Simulation summary

When the Cr(OH) + OH⁺ product channel in the gas-phase dissociation of Cr(OH)2⁺ is calculated with ωB97M-V//ωB97X-D3(BJ) (remark: not checked against measurements), the dissociation energy at 0 K is 8.97 eV.

When the unimolecular gas-phase decomposition of the rearranged CH2CHO monocation to C2H3⁺ + O (parent molecule: vinoxy radical) is calculated with ωB97M-V//ωB97X-D3(BJ) (remark: not checked against measurements), the dissociation energy at 0 K is 4.92 eV.

When the gas-phase reaction Te(CF3)2⁻ → Te(CF3) + CF3⁻ is calculated with ωB97M-V//ωB97X-D3(BJ) (remark: not checked against measurements), the dissociation energy at 0 K is 1.56 eV.

When the gas-phase dissociation SnCl(OMe)⁻ → Sn(OMe)⁻ + Cl is calculated with ωB97M-V//ωB97X-D3(BJ) (remark: not checked against measurements), the dissociation energy at 0 K is 4.38 eV.

We ran ωB97M-V//ωB97X-D3(BJ) on the gas-phase dissociation CF3OO⁺ (in loosely held pieces) → CF3 + O2⁺ (parent molecule: trifluoromethylperoxyl radical) (remark: not checked against measurements) and found that its dissociation energy at 0 K is 3.55 eV.

We ran ωB97M-V//ωB97X-D3(BJ) on the gas-phase dissociation IrBr(CO)3⁻ → IrBr(CO)2⁻ + CO (remark: not checked against measurements) and found that its dissociation energy at 0 K is 1.00 eV.

When the gas-phase dissociation SbFBr⁺ → SbF + Br⁺ is calculated with ωB97M-V//ωB97X-D3(BJ) (remark: not checked against measurements), the dissociation energy at 0 K is 6.08 eV.

We ran ωB97M-V//ωB97X-D3(BJ) on the gas-phase dissociation Fe(acac)⁺ → Fe + acac⁺ (rearranged) (acac: acetylacetonato) (remark: not checked against measurements) and found that its dissociation energy at 0 K is 5.43 eV.

We ran ωB97M-V//ωB97X-D3(BJ) on the gas-phase dissociation GaCl2(NEtMe)⁻ → GaCl(NEtMe) + Cl⁻ (remark: not checked against measurements) and found that its dissociation energy at 0 K is 1.95 eV.

When the gas-phase dissociation BHMe⁻ → BH⁻ + CH3 is calculated with ωB97M-V//ωB97X-D3(BJ) (remark: not checked against measurements), the dissociation energy at 0 K is 3.47 eV.

When the gas-phase unimolecular decomposition of the MoF5(NCO) cation to MoF4(NCO) + F⁺ is calculated with ωB97M-V//ωB97X-D3(BJ) (remark: not checked against measurements), the dissociation energy at 0 K is 9.68 eV.

We ran ωB97M-V//ωB97X-D3(BJ) on SiH2(NH2)⁻(g) → SiH(NH2)(g) + H⁻(g) (remark: not checked against measurements) and found that its dissociation energy at 0 K is 2.32 eV.

When the gas-phase reaction GeF(NH2)⁻ → GeF⁻ + NH2 is calculated with ωB97M-V//ωB97X-D3(BJ) (remark: not checked against measurements), the dissociation energy at 0 K is 3.05 eV.

We ran ωB97M-V//ωB97X-D3(BJ) on the gas-phase dissociation Rh(OAc)3⁺ → Rh(OAc)2⁺ + OAc (remark: not checked against measurements; far from the other functionals; a ground state's spin is unsure) and found that its dissociation energy at 0 K is 2.72 eV.

We ran ωB97M-V//ωB97X-D3(BJ) on the gas-phase dissociation Ti(OiPr)4⁺ → Ti(OiPr)3 + OiPr⁺ (rearranged) (remark: not checked against measurements) and found that its dissociation energy at 0 K is 1.10 eV.

We ran ωB97M-V//ωB97X-D3(BJ) on the gas-phase dissociation SnH3(SiMe3)⁺ → SnH2(SiMe3) + H⁺ (remark: not checked against measurements) and found that its dissociation energy at 0 K is 8.36 eV.